Compound, Symmetry, Case, Theory, Remark, Result
Rh, Fm-3m, Au_Rh, RPBE + defect scattering theory, -, dρ_0/dc (c → 0) 1.47 μΩ cm per at.%
CoSi2, Fm-3m, Cl_i, r²SCAN + defect scattering theory, not checked against measurements; a host atom left its site as it relaxed; may depend on the cell's size, dρ_0/dc (c → 0) 19.7 μΩ cm per at.%
LiAl, Fd-3m, Cl_i, PBEsol + defect scattering theory, not checked against measurements; a host atom left its site as it relaxed, dρ_0/dc (c → 0) 81.2 μΩ cm per at.%
PdSi, Pnma, Cl_Si, LAK + defect scattering theory, not checked against measurements, direction-averaged residual resistivity per atomic percent in the dilute limit 39.0 μΩ cm per at.%